DFT results

At the HSE06 level, a Sb_Te^{×} center in orthorhombic AuSbTe2 (Cmmm) (32-atom supercell) shows a density of states within about 0.4 eV of the Fermi energy of 0.399 states/eV per atom.
According to r2SCAN, Zn substituting for Cd in MgCdHg2S4 (I-42m) (1 in 8) has a unit-cell parameter a of 5.847 Å, a cell length c of 11.59 Å, an average of the 4 shortest interatomic distances from the doping site of 2.361 Å and an atomic volume change ΔΩ/Ω0 of -0.792 %.
At the HSE06 level, the (001) surface of CdGa2GeO6 (C2/c) (7.9 Å film) shows an electron affinity χ of 4.99 eV.
According to HSE06, an As_Se center (6-fold site) in rhombohedral ScAgSe2 (scandium silver selenide) (R3m) (1 out of 14) (remark: doubtful: the run may have ended in a false, metastable or unconverged electronic or spin state) has a substitution energy E_sub of 2.15 eV.
According to HSE06, tetragonal Mg4PtCu intermetallic (I422) has a density of states within about 0.2 eV of the Fermi energy of 0.387 states/eV per atom.
At the HSE06 level, the (010) surface of In3Ga2AsSb4 (Cm) (6.7 Å film) shows a VBM depth below vacuum of 5.02 eV.
According to r2SCAN, a (100)-oriented surface of orthorhombic RbAuS2 (rubidium gold sulfide) (Cmcm) (11.4 Å thick film) has an electron affinity χ of 3.66 eV.
According to PBEsol+U, a Vac_F^{×} center in cubic perovskite potassium vanadium trifluoride (40-atom supercell) (remark: not the ground state) has a net spin magnetisation per cell of 25 μ_B and a maximum atom-resolved spin moment of 2.466 μ_B.
According to HSE06, a (010)-cut slab of La3Bi7 intermetallic (≈13 Å thick, Bi → Sn substitution at the outermost Bi sites) has a workfunction of 3.36 eV.
According to PBEsol, O substituting for F (next to 1 Al) in Na2MgAlF7 (Imma) (1 in 28) has a substitution energy E_sub of 4.16 eV.
According to PBEsol, a (001)-oriented surface of monoclinic calcium diselenite (C2/c) (10.7 Å thick film) has a calculated minimum direct band gap of 3.362 eV.
At the r2SCAN level, a (11-20)-oriented surface of anti-CdCl2-type caesium oxide (10.3 Å thick film) shows an electron affinity χ of 1.07 eV. Experimentally, Cs2O (R-3m) has an electron affinity of 0.6 eV.
According to r2SCAN, a (100)-oriented surface of tetragonal Sc2ZrAl5 intermetallic (I4/mmm) (10.2 Å thick film) has an average nearest-neighbour interatomic distance of 2.855 Å, a geometric slab thickness excluding atomic radii of 8.641 Å and a min. internuclear distance of 2.802 Å.
At the MACE-MPA-0 (machine-learned potential) level, a Sn_Ga center (site 2 of 2) in triclinic ZnGa4Al5 intermetallic (P-1) (1 out of 20) (remark: doubtful) shows a substitution energy E_sub of 0.48 eV.
According to r2SCAN, RhTeS2 (R-3m) has a V/N of 21.2 A^3/atom.
According to HSE06, monoclinic FeMnPtPd2Ni3 (Pm) (remark: doubtful: the cell isn't fully relaxed) has a calculated bandgap of 0.00 eV.
At the HISS level, a V_Sn^{×} center (next to 8 In and 4 Sn) in tetragonal In4Sn5 intermetallic (I4/mmm) (27-atom supercell) shows a density of states within about 0.4 eV of the Fermi energy of 0.416 states/eV per atom.
At the HSE06 level, tetragonal LaCrCl2F4 (I4/mmm) shows a calculated bandgap of 4.08 eV.
According to PBEsol, monoclinic NaLi3Ru4O8 (sodium lithium ruthenium oxide) (C2/m) has a V/N of 8.9 A^3/atom.
At the r2SCAN level, a neutral Ce vacancy in CeCo2P2 (I4/mmm) (25-atom cell) (remark: doubtful) shows a density of states within about 0.4 eV of the Fermi energy of 0.700 states/eV per atom, a near-EF spin polarization of -22.13 %, a net spin magnetisation per cell of 6.699 μ_B and a maximum atom-resolved spin moment of 0.923 μ_B.
According to HISS, the (100) surface of Ti3W4 (Fmm2) (7.9 Å film) (remark: doubtful: it includes the strain energy of another functional's geometry) has a γ_surf of 3.27 J m-2.
According to PET-OMat-S+D3(BJ) (machine-learned potential), WMoS2Se2 (Pmc21) has a K0 of 56 GPa.
According to r2SCAN, BaIrPtS4O2 (C2) has a V/N of 20.6 A^3/atom.
At the PET-MAD-S 1.6 (machine-learned potential) level, a (11-20)-oriented surface of rhombohedral Mg3TiRh4 intermetallic (R-3m) (4.3 Å thick film) shows a γ_surf of 1.87 J m-2.